Calculated properties

The band of the bend of OH bonded to Si (mixed with the Si-O stretch of OH bonded to Si; motion of the slab's own bonds; the 3rd highest in wavenumber of 3 such; one mode per cell) at the reacting site after the step O-H* + SiPh(OMe)3 → O-SiPh(OMe)2* + MeOH on OH-terminated α-cristobalite SiO₂(101) with 4.9 single Si-OH groups per nm² (1.6 nm² supercell) was studied in PBEsol (remark: not checked against measurements; another conformer than in r2SCAN+rVV10; the product may have lower forms; rough, from few k-points), where its infrared band strength per cell, summed over the two in-plane axes equals 140 km/mol.